Calculated properties

Mo in Im-3m, Bi on Mo's site at the 1/2⟨111⟩ 71° mixed dislocation, Burgers vector 1/2⟨111⟩, line along ⟨111⟩, glide plane (110), one defect per 8.1 Å of line by RPBE on PBEsol geometries (remark: the same calculation in r2SCAN missed its lab check in other metals) → binding energy to the dislocation (positive = attractive) 1.50 eV
ZnSe in F-43m, No. 216, Na substituting for Zn at the Zn core of a 30° Shockley partial, Burgers vector 1/6⟨112⟩, line along ⟨110⟩, glide plane (111), core structure: glide set, unreconstructed, one defect per 16.0 Å of line by HSE06 on r2SCAN geometries (remark: the same calculation in r2SCAN missed its lab check in Si; includes the potential of a charged line, which depends on the cell) → binding energy to the dislocation (positive = attractive) at a Fermi level 0.62 eV above the VBM 0.97 eV, binding energy to the dislocation (positive = attractive) at a Fermi level 2 eV above the VBM 0.97 eV
SiC in F-43m, No. 216, Na_i at the 90° Si-core Shockley partial, Burgers vector 1/6⟨112⟩, line along ⟨110⟩, glide plane (111), core structure: glide set, with the double-period reconstruction, one defect per 12.3 Å of line by HSE06 on r2SCAN geometries (remark: the same calculation in r2SCAN missed its lab check in Si) → binding energy to the dislocation (positive = attractive) at a Fermi level 0.64 eV above the VBM 3.17 eV, binding energy to the dislocation (positive = attractive) at a Fermi level 2.23 eV above the VBM 3.17 eV
C in Fd-3m, No. 227, Ti dopant on the C lattice site at the Shockley partial with 30° between its line and Burgers vector, Burgers vector 1/6⟨112⟩, line along ⟨110⟩, glide plane (111), core structure: glide set, with its core atoms paired along the line, one defect per 10.1 Å of line by HSE06 on r2SCAN geometries (remark: the same calculation in r2SCAN missed its lab check in Si) → binding energy to the dislocation in charge state 0 (positive = attractive) 3.89 eV, binding energy to the dislocation in charge state -1 (positive = attractive) 4.23 eV
AlN in P63mc, C on N's site at the threading mixed (a+c) dislocation, Burgers vector 1/3⟨11-23⟩, line along [0001], glide plane (1-100), lowest core structure found, one defect per 10.0 Å of line by r²SCAN (remark: this method missed its lab check in Si; may not be converged with the cell's size) → binding energy to the dislocation in charge state -1 (positive = attractive) 1.08 eV, binding energy to the dislocation in charge state +1 (positive = attractive) 3.28 eV, binding energy to the dislocation in charge state 0 (positive = attractive) 1.93 eV
Ta in Im-3m, No. 229, Ta-site Ag at an edge dislocation with b ∥ ⟨100⟩, Burgers vector ⟨100⟩, line along ⟨011⟩, glide plane (011), one defect per 9.3 Å of line by r2SCAN on PBEsol geometries (remark: this method missed its lab check) → binding energy to the dislocation (positive = attractive) 0.67 eV
GaAs in F-43m, As on Ga's site at the As core of the Frank partial of vacancy type, Burgers vector 1/3⟨111⟩, line along ⟨110⟩, fault plane (111), lowest core structure found, one defect per 16.0 Å of line by HSE06 on r2SCAN geometries (remark: the same calculation in r2SCAN missed its lab check in Si; the clean core has a lower form, which was corrected for) → binding energy to the dislocation (positive = attractive) for a mid-gap Fermi level, charge state 0 at the core and +1 in the bulk 1.42 eV, binding energy to the dislocation in charge state +1 (positive = attractive) 0.99 eV, binding energy to the dislocation in charge state 0 (positive = attractive) 1.60 eV
InP in F-43m, No. 216, Be-on-In substitution at the P-core perfect 60° dislocation, Burgers vector 1/2⟨110⟩, line along ⟨110⟩, glide plane (111), core structure: glide set, with a 5/7 ring and a single period, one defect per 16.7 Å of line by dielectric-dependent r2SCAN hybrid on r2SCAN geometries (remark: the same calculation in r2SCAN missed its lab check in Si; includes the potential of a charged line, which depends on the cell) → dislocation binding energy (positive = attractive), E_F at 63% of the gap above the VBM, charge +1 at the core and -1 in the bulk 0.44 eV
Ge in Fd-3m, No. 227, Na interstitial at the 90° Shockley partial dislocation, Burgers vector 1/6⟨112⟩, line along ⟨110⟩, glide plane (111), core structure: glide set, with the double-period reconstruction, one defect per 16.1 Å of line by HSE06 on r2SCAN geometries (remark: the same calculation in r2SCAN missed its lab check in Si; an electronic state is unsure) → binding energy to the dislocation (positive = attractive) at a Fermi level 0.04 eV above the VBM 1.04 eV, binding energy to the dislocation (positive = attractive) at a Fermi level 0.61 eV above the VBM 1.04 eV
Pt in Fm-3m, No. 225, Ge solute substituting for Pt at the 60° dislocation with Burgers vector 1/2⟨110⟩, Burgers vector 1/2⟨110⟩, line along ⟨110⟩, glide plane (111), one defect per 8.3 Å of line by r2SCAN on PBEsol geometries (remark: this method missed its lab check in other metals) → binding energy to the dislocation (positive = attractive) 0.74 eV
GaN in P63mc, N vacancy at the threading edge (a-type) dislocation, Burgers vector 1/3⟨11-20⟩, line along [0001], glide plane (1-100), core structure: 8 ring, one defect per 10.4 Å of line by r²SCAN (remark: this method missed its lab check in Si; the core shifts or is rebuilt, so it depends on the defects' spacing; may include the metastable core's own relaxation) → binding energy to the dislocation (positive = attractive) at a Fermi level 0.5 eV above the VBM 2.93 eV, binding energy to the dislocation (positive = attractive) at a Fermi level 2.03 eV above the VBM 4.51 eV
Si in Fd-3m, No. 227, Pt dopant on the Si lattice site at the Shockley partial with 90° between its line and Burgers vector, Burgers vector 1/6⟨112⟩, line along ⟨110⟩, glide plane (111), core structure: glide set, with the single-period reconstruction, one defect per 15.4 Å of line by HSE06 on r2SCAN geometries (remark: the same calculation in r2SCAN missed its lab check) → binding energy to the dislocation in charge state 0 (positive = attractive) 1.67 eV, binding energy to the dislocation in charge state -1 (positive = attractive) 1.66 eV
GaP in F-43m, No. 216, C_P at the Ga core of the 30° Shockley partial dislocation, Burgers vector 1/6⟨112⟩, line along ⟨110⟩, glide plane (111), core structure: glide set, with its core atoms paired along the line, one defect per 15.4 Å of line by dielectric-dependent r2SCAN hybrid on r2SCAN geometries (remark: the same calculation in r2SCAN missed its lab check in Si; only the best place tried, as it's hardly bound or is repelled; includes the potential of a charged line, which depends on the cell) → binding energy to the dislocation (positive = attractive) for a mid-gap Fermi level, charge state +1 at the core and -1 in the bulk -0.02 eV
GaSb in F-43m, interstitial Cu at the Ga core of the 30° Shockley partial, Burgers vector 1/6⟨112⟩, line along ⟨110⟩, glide plane (111), core structure: glide set, with its core atoms paired along the line, one defect per 17.3 Å of line by dielectric-dependent r2SCAN hybrid on r2SCAN geometries (remark: the same calculation in r2SCAN missed its lab check in Si; includes the potential of a charged line, which depends on the cell; an electronic state is unsure) → binding energy to the dislocation in charge state +1 (positive = attractive) 0.49 eV
Ir in Fm-3m, No. 225, Ti solute substituting for Ir at the 60° dislocation with Burgers vector 1/2⟨110⟩, Burgers vector 1/2⟨110⟩, line along ⟨110⟩, glide plane (111), one defect per 8.1 Å of line by r2SCAN on PBEsol geometries (remark: this method missed its lab check in other metals) → binding energy to the dislocation (positive = attractive) 0.54 eV
AlAs in F-43m, No. 216, S substituting for As at the As core of a 30° Shockley partial, Burgers vector 1/6⟨112⟩, line along ⟨110⟩, glide plane (111), core structure: glide set, with its core atoms paired along the line, one defect per 16.1 Å of line by r²SCAN (remark: this method missed its lab check in Si; includes the potential of a charged line, which depends on the cell) → binding energy to the dislocation (positive = attractive) at a Fermi level 0.69 eV above the VBM 0.81 eV, binding energy to the dislocation (positive = attractive) at a Fermi level 1.05 eV above the VBM 1.53 eV